First-principles data

Task: estimate the DFT (LDA) result for silicon-alloyed rutile TiO2 containing 1 Si in place of Ti per 8 formula units ((110) film clamped to the lattice of RuO2, space group P1, the ideal rutile cell's axes a ≤ b) (remark: not checked against measurements; for one orientation of the dopants; undoped rutile TiO2 comes out much too soft; includes local shifts around the defects).
Answer: average a-axis polar displacement of titanium atoms 0.009 angstrom, mean polar displacement Δ_Ti along b 0.007 angstrom and mean Ti polar displacement ⟨uc⟩ 0.066 angstrom

Q: What does DFT-r2SCAN give for Ru2Si [Pnma] (remark: not checked against measurements)?
A: The ρ₀λ product along a (constant mean free path approximation) is 15.7 ×10⁻¹⁶ Ω m², the resistivity–mean free path product for transport along b, constant-λ approximation is 9.18 ×10⁻¹⁶ Ω m², the product of bulk resistivity and electron mean free path for current along c, with constant mean free path is 14.4 ×10⁻¹⁶ Ω m² and the direction-averaged ρ₀λ product (constant mean free path approximation) is 12.4 ×10⁻¹⁶ Ω m².

Q: What does DD-RSH-CAM give for a substitutional Na impurity at the Pb site in tetragonal lead(II) titanate [P4mm]?
A: The closest sodium–oxygen distance, charge state -1 is 2.41 angstrom and the magnitude of the Na displacement from its lattice site for defect charge -1 is 0.16 angstrom.

Q: What does r2SCAN-D4//ωB97X-D3(BJ) give for the gas-phase DI process e⁻ + CoI(CO)3 → 2e⁻ + CoI(CO)2⁺ + CO (remark: not checked against measurements; a ground state's spin is unsure)?
A: The 0 K thermochemical limit for the reaction is 9.98 eV.

Q: What does DD-RSH-CAM give for a substitutional Ni impurity at the W site in 2H-tungsten(IV) sulfide (remark: a lower state may be missing; this method missed its lab check)?
A: The lower limit of the stable charge states is -2 e.

Task: estimate the transition-state theory on r2SCAN+rVV10 result for the etch step *PtCl + *Cl → PtCl2(g) (the Pt is an adatom, and takes Cl from the terrace) on Pt(111) whose terrace holds 0.9 Cl atoms per nm² (1.07 nm² cell) (remark: not checked against measurements; its electronic state is in doubt; the products lie above the transition state; the saddle may be that of another motion).
Answer: log10 of the barrier-crossing rate constant in s⁻¹ at 25 °C 8.2, log10 of the barrier-crossing rate constant in s⁻¹ at 250 °C 10.3 and log10 of the barrier-crossing rate constant in s⁻¹ at 600 °C 11.4

Task: estimate the rev-vdW-DF2 result for the reaction Co(tmeda)Cl2* + Si* → Co(tmeda)Cl* + SiCl* on Co/Si-terminated CoSi(100) precovered with 14.1 Si per nm² (1.56 nm² cell, tmeda: tetramethylethylenediamine) (remark: the surface itself rearranges).
Answer: Co-Cl bond length in the transition state (breaking bond) 2.95 angstrom, chlorine-silicon distance in the activated complex (bond being formed) 2.80 angstrom, imaginary frequency of the transition state (magnitude, rigid slab) 99 cm⁻¹, net Bader charge on the adsorbate in the activated complex -0.67 e and ZPE correction to the forward barrier -0.04 eV

Task: estimate the DFT-r2SCAN result for a substitutional vanadium impurity at the Ti site in anatase titanium(IV) oxide (charge +1).
Answer: mean Bader charge on 2 O atoms at 4.2 Å from the defect centre -1.16 e

Task: estimate the ωB97M-V//PBE0-D3(BJ) result for gaseous GeMe3.
Answer: ground-state spin multiplicity 2

Q: What does DFT-r2SCAN give for an O atom (bonded to 3 In; 2.96 Å from the defect) at interstitial H (charge -1; as a hydroxyl; nearest metals Zn at 2.3 Å, In at 2.6 Å, In at 2.7 Å, In at 2.8 Å and Ga at 2.9 Å) in amorphous InGaZnO4 of low density (4.75 g/cm³) (remark: not checked against measurements; a learned potential made the glass; metals trap two of the electrons, and in HSE06 such forms are almost never as stable as charge +1; includes a lasting rearrangement of the glass; without the cell's charged background, about 0.2 eV higher per unit of positive charge; with the core hole its sign may differ)?
A: The initial-state O 1s core-level shift (CLS) from the mean O binding energy in the defect-free film is 0.00 eV and the initial-state O 1s core-level binding energy shift relative to the same atom in the defect-free structure is -0.28 eV.

Q: What does PBEsol on r2SCAN+rVV10 geometries give for a metal-ferroelectric-metal stack of (001)-oriented P4mm BaTiO3 and V(001) electrodes at zero bias (17 cation planes thick, ending in BaO, bcc V strained to fit the film, abrupt single-domain model, polarity named as it started) (remark: not checked against measurements; the electrode is strained by up to 5.9%; the film lost most of its polarization as it relaxed; carriers spilled into the film in r2SCAN+rVV10, so barriers and fields reflect a pinned band edge, not the interface; rough, as the potential in the film isn't linear)?
A: The normal component of the electric field within the film (negative if directed against the polarisation) is -0.1 MV/cm.

Task: estimate the LC-ωPBE result for an N dangling bond (backed by three Ga) near the interface of SiO2 on the polar faces of GaN (0.8 Å into the GaN from interface 2, the N face, (000-1), of GaN against SiO2, total charge 0, reaction: N• + H2 → N-H + H) (remark: one path at one site in one model; not checked against measurements).
Answer: ΔE_rxn -0.57 eV

Q: What does PBEsol on rescaled r2SCAN geometries give for argon trapped by the ruthenium vacancy in ruthenium monoaluminide (RuAl) [Pm-3m] (remark: not checked against measurements; the small cell strains the interstitial, raising its energy)?
A: The log₁₀(N_vac/N_host) for a trapped Ar fraction of 0.5 at T = 100 °C is -79.3, the log₁₀(N_vac/N_host) for a trapped Ar fraction of 0.5 at T = 400 °C is -43.9 and the log₁₀(N_vac/N_host) for a trapped Ar fraction of 0.5 at T = 800 °C is -27.5.

Task: estimate the ωB97M-V//ωB97X-D3(BJ) result for gaseous Ir(CO)(PF3)⁺ (cation of: carbonyl(trifluorophosphine)iridium).
Answer: spin multiplicity of the ground state 1

Task: estimate the HSE06 ΔSCF on r2SCAN geometries result for an O atom (neighbours Ga at 1.84 Å (which has 4 O), In at 2.08 Å (5 O), In at 2.14 Å (5 O), Zn at 2.32 Å (5 O); 2.85 Å from the defect) at an O vacancy holding two H (charge 0; as two H on metals; the missing O was bonded to 2 In, 1 Ga and 1 Zn; nearest metals Ga at 2.0 Å, In at 2.4 Å, Zn at 2.4 Å, In at 2.5 Å and In at 3.2 Å) in amorphous phase of In-Ga-Zn-O with 4:1:1 cation stoichiometry (remark: not checked against measurements; a learned potential made the glass).
Answer: oxygen 1s core-level binding energy minus its mean value in the film without defects 0.78 eV

Task: estimate the DFT-PBEsol result for the band of the Si-Si stretch of SiH3 bonded to Si (mixed with the motion of the slab's own bonds; one mode per cell) at the reacting site after the step SiH4(g) → SiH3* + H* (at the two atoms of one dimer (bare Si and bare Si)) on clean Si0.5Ge0.5(001)-2×1 (2.5 nm² cell) (remark: not checked against measurements; the product may have lower forms).
Answer: infrared intensity I⊥ (per cell, field perpendicular to the surface plane) 0.3 km/mol

Q: What does harmonic transition-state theory on rev-vdW-DF2 give for the elementary step AlHI* → AlI* + H* at the Al/Sc-terminated (111) surface of Al3Sc (remark: this method missed its lab check on barriers; no saddle, as the path falls straight to the products)?
A: The log10 k_fwd (s⁻¹) at 200 °C is 9.1, the log10 k_fwd (s⁻¹) at 300 °C is 9.8, the log10 k_fwd (s⁻¹) at 400 °C is 10.3 and the log10 of the site-normalized backward rate constant in s⁻¹ at unit coverages, 300 °C is 8.5.

Q: What does DFT-r2SCAN give for a Ga atom (bonded to 4 O at 1.84 to 1.89 Å) in amorphous phase of In-Ga-Zn-O with 1:2:1 cation stoichiometry (defect-free, quenched sample 2) (remark: such values missed their lab check; a learned potential made the glass)?
A: The ⁷¹Ga QCC (C_Q) is 13.3 MHz and the quadrupolar asymmetry is 0.87.

Q: What does r2SCAN-D4//ωB97X-D3(BJ) give for the gas-phase ion-pair formation e⁻ + InMe(SiMe3) → InMe⁻ + SiMe3⁺ + e⁻ (remark: not checked against measurements)?
A: The 0 K thermochemical limit for the reaction is 7.09 eV.

Q: What does r2SCAN+rVV10 with HSE06 band edges give for Fe on Sn's site in α-SnO [P4/nmm] (remark: a further charge may be stable; this method missed its lab check)?
A: The only thermodynamically stable charge state is 0.00 e.

Task: estimate the LC-ωPBE-D3(BJ)/SMD//B3LYP-D4 with no outer waters and a literature proton hydration energy result for the aqueous conversion of NbO(OH)3(H2O)2, NO3⁻ and H⁺ into NbO(NO3)(OH)2(H2O)2 plus H2O (ligand, in any protonation state: nitrate) (remark: not checked against measurements, and ωB97M-V/SMD's mean absolute error on binding constants is 8.1 log units).
Answer: base-10 logarithm of the equilibrium constant at 25 °C 2.3

Q: What does DFT-PBEsol give for SrTiO3 in the perovskite structure with 1 H_i and 1 Ti-site In per 8 f.u. (lowest arrangement found, stress-free, space group P1, pseudocubic axes a ≤ b ≤ c) (remark: the same calculation in r2SCAN+rVV10 missed its lab check; the cell is polar, so this may be a frozen ferroelectric's response; omits the quantum motion that keeps real SrTiO3 non-polar)?
A: The soft-mode frequency along the a axis is 117 cm⁻¹, the soft-mode frequency (E ∥ b) is 78 cm⁻¹, the c-axis soft-mode frequency is 233 cm⁻¹, the fraction of the a-axis ionic permittivity due to the soft mode is 0.16, the relative weight of the soft mode in the phonon part of the permittivity (E ∥ b) is 0.12 and the ratio of the soft-mode dielectric strength to the ionic permittivity along c is 0.11.

Q: What does r2SCAN + Boltzmann transport with a constant mean free path give for SrPdTl2 [Cmcm] (r2SCAN structure, axes a < c < b) (remark: this method missed its lab check; a component's sign depends on the scattering that is assumed)?
A: The ordinary Hall coefficient for B ∥ a and ωcτ ≪ 1 at 295 K (RH < 0 for electrons) is -2.82 ×10⁻¹⁰ m³/C, the ordinary RH (B ∥ b, B → 0, 295 K) is -0.774 ×10⁻¹⁰ m³/C, the normal Hall coefficient at 295 K in a weak magnetic field parallel to c (negative for n-type conduction) is -1.25 ×10⁻¹⁰ m³/C and the ordinary ⟨RH⟩ (295 K, B → 0, orientation average) is -1.61 ×10⁻¹⁰ m³/C.

Task: estimate the r2SCAN+rVV10 result for the etch step (*N)2GeF2 + HCl(g) → (*N)GeClF2 + *NH (HCl breaking the Ge-N back bond; once the site has reacted with 1 HF; Ge in place of the reacting Si atom; the site also has a dative bond to *NH2) on β-Si3N4(0001) with 6.0 NH2 and 6.0 NH per nm² (1.50 nm² cell).
Answer: theoretical thin-slab energy gap before the reaction step, taking surface states into account 3.93 eV